First-principles data

Formula & System & Method & Remark & Result \\
\hline
Pnma BaSi$_{2}$O$_{5}$(100) with a P4$_{2}$/mnm MgF$_{2}$(100) overlayer & - & r²SCAN+rVV10 with HSE06 band edges & - & band offset VBM(MgF$_{2}$) − VBM(BaSi$_{2}$O$_{5}$) -4.42 eV; band offset CBM(MgF$_{2}$) − CBM(BaSi$_{2}$O$_{5}$) -1.47 eV \\
VNi2Ga on GaP(110) & - & r²SCAN with HSE06 band edges & this method failed its lab check & n-type SBH 1.20 eV; p-type SBH 1.03 eV \\
Ia$\bar{3}$ Gd$_{2}$O$_{3}$(110) on top of R3m RbIO$_{3}$(11$\bar{2}$0) & - & r²SCAN+rVV10 & - & work of separation 0.92 J/m^2; shortest interatomic distance across the interface 2.10 Å; interfacial dipole -0.90 eV \\
Fm$\bar{3}$m NdS(100) on top of R3m MoS$_{2}$(0001) & - & r²SCAN+rVV10 & - & shortest interatomic distance across the interface 2.88 Å; interfacial dipole -2.27 eV \\
single-layer GeSe in contact with W(111) & - & r²SCAN+rVV10 with HSE06 band edges & the sheet didn't stay whole; this method failed a lab check: a barrier's change between two contacts, against spectra & n-type SBH 1.124 eV; p-type SBH 0.747 eV \\
Fd$\bar{3}$m HfW$_{2}$(111) on top of Pnnm FeSe$_{2}$(010) & - & r²SCAN+rVV10 & - & shortest interatomic distance across the interface 2.43 Å; interfacial dipole -1.18 eV \\
largely disordered Ag$_{3}$Tl gate on amorphous HfO$_{2}$ & - & r2SCAN meta-GGA & a learned potential made the glass; this method failed its lab check & effective work function 4.203 eV \\
Fm-3m PtIn2(110) on F-43m GaSb(110) & - & r²SCAN+rVV10 & this method failed a lab check: work of separation & work of separation 1.31 J/m^2 \\
film of CuZn(110) on Si$_{2}$N$_{2}$O(010) & - & r²SCAN+rVV10 & - & separation between the metal and substrate slabs 1.67 Å \\
BiOs gate on amorphous HfO$_{2}$ & - & r²SCAN with HSE06 band edges & a learned potential made the glass; doubtful & p-type SBH 3.577 eV \\
film of Rh(111) on β-silicon nitride-type Si$_{3}$N$_{4}$(0001) & - & r²SCAN+rVV10 with HSE06 band edges & - & n-type SBH 4.04 eV \\
Pm$\bar{3}$m LaAlO$_{3}$(100) with an I4$_{1}$/a CaWO$_{4}$(001) overlayer & - & r²SCAN+rVV10 with HSE06 band edges & - & band offset VBM(CaWO$_{4}$) − VBM(LaAlO$_{3}$) -1.25 eV; band offset CBM(CaWO$_{4}$) − CBM(LaAlO$_{3}$) -0.53 eV \\
P63/mmc Dy(10-10) on R-3m CuAlO2(01-12) & - & r²SCAN+rVV10 & this method failed a lab check: work of separation & work of separation 1.81 J/m^2 \\
Hg$_{x}$Cd$_{1-x}$S (x = 0.4375)/InP heterostructure on a (110) InP substrate & - & HSE06+SOC & - & band offset VBM(Hg$_{0.4375}$Cd$_{0.5625}$S) − VBM(InP) -0.464 eV; theoretical energy gap of Hg$_{0.4375}$Cd$_{0.5625}$S 1.268 eV; theoretical energy gap of InP 1.384 eV \\
I$\bar{4}$2d AgInTe$_{2}$(110) with a P$\bar{4}$m2 CdZnTe$_{2}$(112) [zincblende (110)] overlayer, fit 2 & - & r²SCAN+rVV10 with dielectric-dependent hybrid r²SCAN band edges & not checked against measurements & band offset VBM(CdZnTe$_{2}$) − VBM(AgInTe$_{2}$) -0.27 eV; band offset CBM(CdZnTe$_{2}$) − CBM(AgInTe$_{2}$) 0.62 eV \\
Fm$\bar{3}$m TaC(100) on top of Pnma CaSc$_{2}$O$_{4}$(001) & - & r²SCAN+rVV10 & this method failed a lab check: work of separation & work of separation 1.61 J/m^2 \\
monolayer Mo$_{x}$W$_{1-x}$Se$_{2}$ (x = 0.25) stacked on monolayer MoSeTe & - & r²SCAN+rVV10 & - & E$_{b}$ 17.43 meV/Å²; separation between the two sheets 3.745 Å; interfacial dipole 0.052 eV \\
film of Sb(0001) on Li$_{2}$SiO$_{3}$(100) & - & r²SCAN+rVV10 with HSE06 band edges & - & n-type SBH 4.33 eV \\
amorphous Ga$_{0.6}$Al$_{0.4}$O$_{1.5}$ on top of 3C-SiC & - & r2SCAN meta-GGA & a learned potential made the glass; this method failed its lab check & dielectric layer mass density 4.226 g/cm^3; optical dielectric constant of the insulator 3.096 \\
Ba3Al on amorphous HfO2 & - & r²SCAN with HSE06 band edges & a learned potential made the glass; doubtful & p-type SBH 4.67 eV \\
P6$_{3}$/mcm Ta$_{5}$N$_{6}$(0001) on top of P6$_{3}$/mmc Ti(0001) & - & r²SCAN+rVV10 & - & work of separation 5.26 J/m^2; shortest interatomic distance across the interface 2.07 Å; contact potential difference -0.70 eV \\
amorphous Ge$_{0.9}$Ta$_{0.1}$O$_{2.05}$ on top of 4H-SiC & - & r2SCAN meta-GGA & a learned potential made the glass & dielectric layer mass density 3.858 g/cm^3; optical dielectric constant of the insulator 2.632 \\
R$\bar{3}$m YOF(0001) on top of P$\bar{3}$m1 SrZn$_{2}$As$_{2}$(0001) & - & r²SCAN+rVV10 & - & work of separation 0.32 J/m^2; shortest interatomic distance across the interface 2.34 Å; interfacial dipole -0.51 eV \\
crystalline W$_{3}$Cu gate on amorphous ZrO$_{2}$, with 7 O/nm² at the interface & - & r2SCAN meta-GGA & a learned potential made the glass & work function of the metal surface exposed by separating the interface 5.868 eV; unrelaxed work of adhesion 3.167 J/m^2 \\
V gate on amorphous Al$_{2}$O$_{3}$ & - & r2SCAN meta-GGA & a learned potential made the glass; this method failed a lab check: effective work function on HfO₂ & effective work function 3.800 eV \\
Cmcm TiSi$_{2}$(010)/R$\bar{3}$c ScBO$_{3}$(10$\bar{1}$4) & - & r²SCAN+rVV10 with HSE06 band edges & this method failed a lab check: a barrier's change between two metals on one substrate & n-type SBH 1.50 eV; p-type SBH 4.81 eV \\
NiSi$_{0.5}$Ge$_{0.5}$(010) contact on Si$_{0.5}$Ge$_{0.5}$(001) with In at the Ge or Si site of the interface & 1.62 x 10^14 cm^-2 & r2SCAN meta-GGA & an idealized interface; this method failed its lab check & ΔE$_{seg}$ (Si$_{0.5}$Ge$_{0.5}$ bulk → interface) -0.98 eV; ΔE$_{seg}$ (NiSi$_{0.5}$Ge$_{0.5}$ bulk → interface) -0.18 eV; dopant energy in bulk NiSi$_{0.5}$Ge$_{0.5}$ relative to bulk Si$_{0.5}$Ge$_{0.5}$ -0.80 eV \\
film of Bi(0001) on GaN(11$\bar{2}$0) & - & r²SCAN+rVV10 with HSE06 band edges & - & n-type SBH 1.25 eV \\
V3Rh on Ge(111) & - & r²SCAN with HSE06 band edges & this method failed its lab check & n-type SBH 0.59 eV; p-type SBH 0.06 eV \\
P4/mmm TiAlN$_{2}$(001) [rock salt (100)] on top of Fm$\bar{3}$m Li$_{2}$O(111) & - & r²SCAN+rVV10 & this method failed a lab check: work of separation & work of separation 0.95 J/m^2 \\
film of Cr$_{3}$Ga on ZnO(000$\bar{1}$) & - & r2SCAN meta-GGA & - & interface energy per unit area 1.28 J/m^2 \\
In0.125Al0.875As/AlAs0.1875Sb0.8125 on InP(001) & - & HSE06+SOC & - & band offset CBM(AlAs$_{0.1875}$Sb$_{0.8125}$) − CBM(In$_{0.125}$Al$_{0.875}$As) 0.176 eV; band offset VBM(In$_{0.125}$Al$_{0.875}$As) − VBM(AlAs$_{0.1875}$Sb$_{0.8125}$) -0.657 eV; theoretical energy gap of In$_{0.125}$Al$_{0.875}$As 1.679 eV; theoretical energy gap of AlAs$_{0.1875}$Sb$_{0.8125}$ 1.197 eV \\